{"compound": "diffusion of the interstitial H along the Σ5 (310)[001] symmetric tilt grain boundary in CsCl-type RuAl", "method": "RPBE", "remark": "not checked against measurements", "energy of the defect at the boundary minus that of the same defect in bulk RuAl [eV]": -0.46}